[r2SCAN meta-GGA] Zn2TiON2 [Cmc2_1], (110) surface: surface energy = 1.56 J/m2
[r²SCAN+rVV10] lead metastannate [R-3], (10-11) surface (remark: may be polar): surface energy = 0.20 J/m2
[r2SCAN meta-GGA] CaAs2 [I4_122], (100) surface (remark: may be polar): surface energy = 0.55 J/m2
[r2SCAN meta-GGA] CsRh4Sb12 [Im-3], (110) surface: surface energy = 0.76 J/m2
[r2SCAN meta-GGA] Li3CuF6 [R-3], (21-34) surface: surface energy = 0.64 J/m2
[r2SCAN meta-GGA] Cu4AuAl [C2/m], (310) surface: surface energy = 1.32 J/m2
[r2SCAN meta-GGA] Cu8In [P-31m], (2-1-11) surface: surface energy = 1.27 J/m2
[r2SCAN meta-GGA] KPt2 [Fd-3m], (311) surface: surface energy = 1.05 J/m2